{"formula": "ordered W0.25Mo0.75S1.5Se0.5", "sg": "Cm, no. 8", "case": "at 6 GPa", "xc": "DFT (LDA)", "directional harmonic mean hole mass ⟨1/m_h*⟩⁻¹ [m0]": 0.581}